DFT results

Calculations on AlH2* + NiCl2* -> AlH2Cl* + NiCl* on Al/Ni-terminated NiAl (110) with rev-vdW-DF2 (remark: the saddle is only one stage's, and another may be higher; DFT didn't follow the whole path) yield a Ni-Cl distance in the transition state (breaking bond) of 2.17 Å, a Al-Cl distance in the transition state (forming bond) of 2.48 Å, a magnitude of the transition state's imaginary frequency (rigid slab) of 26 cm-1, a net Bader charge on the adsorbate in the transition state of -0.67 e and a zero-point correction to the forward barrier of -0.01 eV.